Computed values

α-cristobalite SiO2(101) surface with 2.4 OSi(CH3)3 and 2.4 OH groups per nm², C atom (in C7H6O; bonded to H and 2 C; one of 5 alike) of reacted benzaldehyde (turned into C8H9O (with CH3 from the slab, on Si)), adsorbed at a surface density of 0.61 × 10¹⁴ per cm² by r²SCAN ΔSCF on r²SCAN+rVV10 geometries (remark: its lab check passed, but had no case like this; one of several forms of this termination; other products may be lower) -> C 1s BE (vs. E_vac of the adsorbate-free surface, one-point calibration to experiment) 289.11 eV